CH2C(O)CC(C)O adsorbed on Mo(110) | rev-vdW-DF2 | shortest C-Mo distance (adsorbate C, surface Mo): 2.06 Å | shortest O-Mo distance (adsorbate O, surface Mo): 2.13 Å | longest C-C bond length in the adsorbate: 1.45 Å | longest C-O bond length in the adsorbate: 1.41 Å | C–H bond length in the adsorbate: 1.10 Å